First-principles data

BLYP predicts that Y replacing Sc (6-fold site) in rhombohedral Sc7Cl12 in R-3 (sublattice concentration 1/14) (remark: doubtful: it includes the strain energy of another functional's geometry) has a substitution energy of -0.18 eV.
DFT (PBEsol) gives I replacing S (next to 2 Cu and 2 Pt) in triclinic Pt2CuS4 in P-1 (sublattice concentration 1/24) (remark: doubtful: it relaxed to a cell whose proportions differ from the given one's by over 8%) a substitution energy of 0.84 eV.
r2SCAN+rVV10 gives Se substituting for Br (2-fold site) in TlPbBr3 in Cmcm (1 in 18) (remark: doubtful: it includes the strain energy of another functional's geometry) a substitution energy of 2.42 eV.
hybrid DFT (HSE06) predicts that Mg replacing Sb in permingeatite (Cu3SbSe4) (sublattice concentration 1/4) has a substitution energy of -0.34 eV.
DFT (r2SCAN) predicts that Hg replacing In in tetragonal ZnInAlTe4 in I-4 (sublattice concentration 1/5) has a substitution energy of 1.53 eV.
DFT (PBEsol) gives Mn substituting for Fe in BaFe2Al9 in P6/mmm (1 in 4) a substitution energy of 0.72 eV.
DFT (r2SCAN) gives Ge replacing Al in orthorhombic InGaAlSb3 in Amm2 (sublattice concentration 1/4) a substitution energy of 0.37 eV.
r2SCAN+SOC gives Pb replacing Bi in cubic NiBi2 in Pa-3 (sublattice concentration 1/16) (remark: doubtful: it includes the strain energy of another functional's geometry) a substitution energy of 0.13 eV.